We ran DD-r²SCANH on TaLi7O6 (space group R3) (sheared by +4.5% between the [11-20] and [1-100] axes) and found that its computed Eg^dir is 7.781 eV.
When TiMg2O4 (space group Imma) ((010)-plane biaxial strain: -1.6%) is calculated with r²SCAN0, the computed Eg^dir is 6.202 eV.